First-principles data

Calculations on an In atom (neighbours O at 2.11, 2.12, 2.14, 2.14 and 2.36 Å; nearest metal Ga at 3.03 Å; 5.39 Å from the defect) at an O vacancy holding one H (charge 0; as H on metal; the missing O was bonded to 1 In, 1 Ga and 1 Zn; nearest metals Zn at 1.7 Å, Ga at 1.9 Å, In at 2.8 Å, Ga at 3.2 Å and Zn at 3.7 Å) in amorphous InGaZnO4 of low density (4.75 g/cm³) with HSE06 on r2SCAN geometries (remark: a learned potential made the glass; it may ionize in a larger cell; this form is never the stable one in HSE06) yield a net s spin on the atom (in its PAW sphere) of 0.013 electrons, a net p spin on the atom (in its PAW sphere) of 0.006 electrons and a net d spin on the atom (in its PAW sphere) of 0.001 electrons.